Calculated properties

Compound & System & Method & Remark & net Hirshfeld spin moment of the cluster [Bohr magnetons] \\
\hline
Co_2 supported on non-terminated Ge(100) with a p(2×2) buckled-dimer structure & lowest energy found, reactions with the surface allowed & r2SCAN+rVV10 & an atom lies within the surface; it reacts with the surface, and a lower structure may well be missing & 0.2 \\